## NaPtCrO4 (No. 11)
r2SCAN+U results
magnetic moment: 0.0 μB per atom

## Tb7MnI12 (No. 148)
r2SCAN+rVV10 results
remark: 4f moments left out; the magnetic order is undecided
magnetic moment: 0.1 μB per atom